Calculated properties

Calculations on Ba2Ga5Ge3 [#72] with r2SCAN meta-GGA yield a reflectivity at 450 nm of 60 %, a reflectivity at 550 nm of 56 %, a reflectivity at 633 nm of 52 % and a reflectivity at 650 nm of 51 %.